DFT results

When V_O near the interface of m-ZrO₂ (001) over amorphous SiO₂ (0.2 Å into the monoclinic ZrO2 from interface 1, total charge 0, reaction: the O vacancy + H2 → 2 H on its cations) is calculated with r2SCAN+rVV10 + transition-state theory with a kT/h prefactor (remark: one path at one site in one model; not checked against measurements), the log10(k_f/s⁻¹) with zero-point energy correction at 125 °C is 4.4, the log10(k_f/s⁻¹) with zero-point energy correction at 400 °C is 8.1, the log10 k_−1 (k_−1 in s⁻¹, reverse step, ZPE-corrected) at 125 °C is -6.4 and the log10 k_−1 (k_−1 in s⁻¹, reverse step, ZPE-corrected) at 400 °C is 1.7. When V_O close to the interface of SiO₂ with unstrained Si₀.₂₅Ge₀.₇₅(001) (0.1 Å into the Si0.25Ge0.75 from interface 1, total charge +1, reaction: Si-H-Si → Si-Si + H on a nearby anion) is calculated with HISS + transition-state theory with a kT/h prefactor (remark: one path at one site in one model; not checked against measurements), the log10(k_f/s⁻¹) with zero-point energy correction at 125 °C is -13.5 and the log10(k_f/s⁻¹) with zero-point energy correction at 400 °C is -2.5. When an intact Al–O bond close to the Al₂O₃/Ge(001) interface (0.9 Å into the amorphous Al2O3 from interface 1, the upper (001) face of Ge against Al2O3, total charge 0, reaction: Al-O + HF → Al-F + H-O) is calculated with r2SCAN+rVV10 + transition-state theory with a kT/h prefactor (remark: one path at one site in one model; a route with other bond changes is lower; not checked against measurements), the log10(k_f/s⁻¹) with zero-point energy correction at 125 °C is 1.1 and the log10(k_f/s⁻¹) with zero-point energy correction at 400 °C is 6.2. We ran RPBE + transition-state theory with a kT/h prefactor on an N dangling bond (backed by two Al and one Ga) near the interface of Si₃N₄ on the polar faces of Al₀.₂₅Ga₀.₇₅N (0.8 Å into the Al0.25Ga0.75N from interface 2, the N face, (000-1), of Al0.25Ga0.75N against Si3N4, total charge 0, reaction: N-H → bare N + H on a nearby anion) (remark: one path at one site in one model; not checked against measurements) and found that its log10(k_f/s⁻¹) with zero-point energy correction at 125 °C is 6.8, its log10(k_f/s⁻¹) with zero-point energy correction at 400 °C is 9.5, its log10 k_−1 (k_−1 in s⁻¹, reverse step, ZPE-corrected) at 125 °C is 7.8 and its log10 k_−1 (k_−1 in s⁻¹, reverse step, ZPE-corrected) at 400 °C is 10.1. We ran HISS + transition-state theory with a kT/h prefactor on an O vacancy near the interface of SiO₂ on the (0001) and (000-1) faces of 4H-SiC (3.1 Å into the amorphous SiO2 from interface 1, the Si face, (0001), of 4H-SiC against SiO2, total charge 0, reaction: Si-Si + NH3 → Si-NH2 + H-Si) (remark: one path at one site in one model; the bonds that change differ from those named; an end point may not be fully relaxed; the reactants have a lower arrangement; not checked against measurements) and found that its log10(k_f/s⁻¹) with zero-point energy correction at 125 °C is -1.0 and its log10(k_f/s⁻¹) with zero-point energy correction at 400 °C is 4.9. When an intact Hf–O bond close to the HfO₂/Si(001) interface (1.7 Å into the amorphous HfO2 from interface 1, the upper (001) face of Si against HfO2, total charge 0, reaction: Hf-O + NH3 → Hf-NH2 + H-O) is calculated with HISS + transition-state theory with a kT/h prefactor (remark: one path at one site in one model; the bonds that change differ from those named; not checked against measurements), the log10(k_f/s⁻¹) with zero-point energy correction at 125 °C is -5.2, the log10(k_f/s⁻¹) with zero-point energy correction at 400 °C is 2.4, the log10 k_−1 (k_−1 in s⁻¹, reverse step, ZPE-corrected) at 125 °C is 7.9 and the log10 k_−1 (k_−1 in s⁻¹, reverse step, ZPE-corrected) at 400 °C is 10.2. We ran LC-ωPBE + transition-state theory with a kT/h prefactor on a Si dangling bond (backed by one Ge, one O and one Si) near the interface of HfO₂/SiO₂ on Si₀.₅Ge₀.₅(001) strained to Si (0.7 Å into the Si0.5Ge0.5 from interface 1, the upper (001) face of Si0.5Ge0.5 against SiO2, total charge 0, reaction: Si• + NH3 → Si-NH2 + H) (remark: one path at one site in one model; the molecule starts bonded to another atom; the released atom ends up bonded, not free; more than one step, with one saddle converged; not checked against measurements) and found that its log10(k_f/s⁻¹) with zero-point energy correction at 125 °C is -22.3 and its log10(k_f/s⁻¹) with zero-point energy correction at 400 °C is -7.7. We ran HISS + transition-state theory with a kT/h prefactor on a Si dangling bond (backed by two Si and one Ge, a model of the Pb1 centre) near the interface of SiO₂ on biaxially strained Si₀.₅Ge₀.₅(001) (in-plane lattice constant of Si) (1.0 Å into the Si0.5Ge0.5 from interface 1, total charge 0, reaction: Si• + HCl → Si-Cl + H) (remark: one path at one site in one model; a route with other bond changes is lower; not checked against measurements) and found that its log10(k_f/s⁻¹) with zero-point energy correction at 125 °C is -6.9, its log10(k_f/s⁻¹) with zero-point energy correction at 400 °C is 1.4, its log10 k_−1 (k_−1 in s⁻¹, reverse step, ZPE-corrected) at 125 °C is 6.4 and its log10 k_−1 (k_−1 in s⁻¹, reverse step, ZPE-corrected) at 400 °C is 9.3. When O vacancy near the amorphous La₂O₃/amorphous HfO₂ interface (1.2 Å into the amorphous La2O3 from interface 1, total charge +1, reaction: H in the O vacancy → the vacancy + H on a nearby anion) is calculated with HSE06 + transition-state theory with a kT/h prefactor (remark: one path at one site in one model; an end point may not be fully relaxed; may include a change elsewhere in the stack; the path dips below its start; not checked against measurements), the log10(k_f/s⁻¹) with zero-point energy correction at 125 °C is -19.9 and the log10(k_f/s⁻¹) with zero-point energy correction at 400 °C is -6.3. When V_O near the a-SiO₂/a-InGaZnO₄ interface, model 2 (0.5 Å into the amorphous InGaZnO4 from interface 2, total charge 0, reaction: the O vacancy + H2 → 2 H on its cations) is calculated with RPBE + transition-state theory with a kT/h prefactor (remark: one path at one site in one model; not checked against measurements), the log10(k_f/s⁻¹) with zero-point energy correction at 125 °C is -2.8, the log10(k_f/s⁻¹) with zero-point energy correction at 400 °C is 3.8, the log10 k_−1 (k_−1 in s⁻¹, reverse step, ZPE-corrected) at 125 °C is -13.9 and the log10 k_−1 (k_−1 in s⁻¹, reverse step, ZPE-corrected) at 400 °C is -2.7. We ran r2SCAN+rVV10 + transition-state theory with a kT/h prefactor on a normal Si-O bond in the near-interface region of SiO₂ on Si-strained Si₀.₇₅Ge₀.₂₅(001) (0.8 Å into the amorphous SiO2 from interface 1, total charge 0, reaction: Si-O + H2O → Si-OH + H-O) (remark: one path at one site in one model; the bonds that change differ from those named; not checked against measurements) and found that its log10(k_f/s⁻¹) with zero-point energy correction at 125 °C is -12.4, its log10(k_f/s⁻¹) with zero-point energy correction at 400 °C is -1.8, its log10 k_−1 (k_−1 in s⁻¹, reverse step, ZPE-corrected) at 125 °C is 7.1 and its log10 k_−1 (k_−1 in s⁻¹, reverse step, ZPE-corrected) at 400 °C is 9.7. We ran HISS + transition-state theory with a kT/h prefactor on an O vacancy near the interface of amorphous Al2O3 on β-Ga2O3(-201) (5.0 Å into the amorphous Al2O3 from interface 1, total charge +2, reaction: H in the O vacancy + H on a nearby anion → the vacancy + H2) (remark: one path at one site in one model; not checked against measurements) and found that its log10(k_f/s⁻¹) with zero-point energy correction at 125 °C is 10.6, its log10(k_f/s⁻¹) with zero-point energy correction at 400 °C is 11.8, its log10 k_−1 (k_−1 in s⁻¹, reverse step, ZPE-corrected) at 125 °C is -2.7 and its log10 k_−1 (k_−1 in s⁻¹, reverse step, ZPE-corrected) at 400 °C is 3.9. We ran RPBE + transition-state theory with a kT/h prefactor on Si dangling bond with three N back-bonds near the SiO₂-on-Si₃N₄ interface (6.8 Å into the amorphous Si3N4 from interface 1, total charge 0, reaction: Si-H → bare Si + H on a nearby anion) (remark: one path at one site in one model; not checked against measurements) and found that its log10(k_f/s⁻¹) with zero-point energy correction at 125 °C is -17.2, its log10(k_f/s⁻¹) with zero-point energy correction at 400 °C is -4.6, its log10 k_−1 (k_−1 in s⁻¹, reverse step, ZPE-corrected) at 125 °C is 6.7 and its log10 k_−1 (k_−1 in s⁻¹, reverse step, ZPE-corrected) at 400 °C is 9.5. We ran RPBE + transition-state theory with a kT/h prefactor on Ge DB with Ge_2O backbonding near the GeO₂/Ge(001) interface (0.9 Å into the Ge from interface 1, total charge 0, reaction: Ge-F + H2O → Ge-OH + HF) (remark: one path at one site in one model; not checked against measurements) and found that its log10(k_f/s⁻¹) with zero-point energy correction at 125 °C is 4.7, its log10(k_f/s⁻¹) with zero-point energy correction at 400 °C is 8.3, its log10 k_−1 (k_−1 in s⁻¹, reverse step, ZPE-corrected) at 125 °C is 4.5 and its log10 k_−1 (k_−1 in s⁻¹, reverse step, ZPE-corrected) at 400 °C is 8.2. When an O vacancy near the interface of orthorhombic Hf₀.₅Zr₀.₅O₂(100) on amorphous SiO₂ (5.0 Å into the amorphous SiO2 from interface 1, total charge 0, reaction: Si-Si + HF → Si-F + H-Si) is calculated with RPBE + transition-state theory with a kT/h prefactor (remark: one path at one site in one model; may include a change elsewhere in the stack; not checked against measurements), the log10(k_f/s⁻¹) with zero-point energy correction at 125 °C is -4.3, the log10(k_f/s⁻¹) with zero-point energy correction at 400 °C is 2.9, the log10 k_−1 (k_−1 in s⁻¹, reverse step, ZPE-corrected) at 125 °C is -22.1 and the log10 k_−1 (k_−1 in s⁻¹, reverse step, ZPE-corrected) at 400 °C is -7.5.